Calculated properties

Q: What does HSE06-D3(BJ) on r²SCAN+rVV10 geometries give for one Cl2 molecule on free-standing monolayer h-BN with a 13-atom hole (the three rings about one B) whose 9 rim atoms each carry one H (in its physisorption well)?
A: The computed HOMO–LUMO gap at the Γ point in a periodic sheet of 92 atoms is 2.33 eV.

Q: What does HSE06-D3(BJ) on r²SCAN+rVV10 geometries give for one neon atom on suspended defect-free monolayer 1H-MoTe2 (at the vdW adsorption minimum)?
A: The computed HOMO–LUMO gap at the Γ point in a periodic sheet of 63 atoms is 1.52 eV.

Q: What does HSE06-D3(BJ) on r²SCAN+rVV10 geometries give for a single H2 molecule on free-standing pristine H-phase WSe2 monolayer (at the vdW adsorption minimum)?
A: The computed HOMO–LUMO gap at the Γ point in a periodic sheet of 81 atoms is 2.03 eV.